{"formula": "Ir", "sg": "Fm3̄m, cubic", "case": "interstitial O at the 1/2⟨110⟩ 60° dislocation, Burgers vector 1/2⟨110⟩, line along ⟨110⟩, glide plane (111), one defect per 8.1 Å of line", "xc": "PBEsol", "lowest-energy site to core center distance [Å]": 4.7}
{"formula": "Zr", "sg": "P6₃/mmc, hexagonal", "case": "Zr vacancy at the prismatic ⟨a⟩ edge dislocation, Burgers vector 1/3⟨11-20⟩, line along [0001], glide plane (1-100), one defect per 10.2 Å of line", "xc": "PBEsol", "lowest-energy site to core center distance [Å]": 1.6}